RbInSbTe (P-1) by r²SCAN+rVV10 => net magnetization 0.0 Bohr magnetons per atom
Ca₃GeO₄(O₂) (Pnma) by r²SCAN+rVV10 => net magnetization 0.0 Bohr magnetons per atom
BaTa₁₀C₉ (P4/mmm) by r2SCAN => net magnetization 0.0 Bohr magnetons per atom
NaGeSiN3 (P21) by r²SCAN+rVV10 => net magnetization 0.0 Bohr magnetons per atom
GeSCl₂ (Pna2₁) by HSE06 => net magnetization 0.0 Bohr magnetons per atom
Ca₄Fe₁₄O₂₅ (C2) by r²SCAN+U => net magnetization 0.5 Bohr magnetons per atom
Y₃Pd₂ (P4/mbm) by r2SCAN => net magnetization 0.0 Bohr magnetons per atom
TaPd₉In₂ (P4/mmm) by r2SCAN => net magnetization 0.0 Bohr magnetons per atom
CaLaLuHfO₆ (Pc) by r2SCAN => net magnetization 0.0 Bohr magnetons per atom
SrLaCuS₃ (Pnma) by r2SCAN => net magnetization 0.0 Bohr magnetons per atom
Lu₆Y₄Te₁₅ (R-3c) by r²SCAN+D4 => net magnetization 0.0 Bohr magnetons per atom
Ti₃Al₂Bi (P4/nmm) by r2SCAN (remark: the magnetic order is undecided) => net magnetization 0.0 Bohr magnetons per atom
Ni5B2 (C2/c) by r2SCAN => net magnetization 0.0 Bohr magnetons per atom
NaSr3BiSe2 (C2) by r2SCAN => net magnetization 0.0 Bohr magnetons per atom
Ti5Ru8Sn3 (Pm-3m) by r²SCAN+rVV10 => net magnetization 0.0 Bohr magnetons per atom
NaAlSiTeSe₃ (P1) by r²SCAN+rVV10 => net magnetization 0.0 Bohr magnetons per atom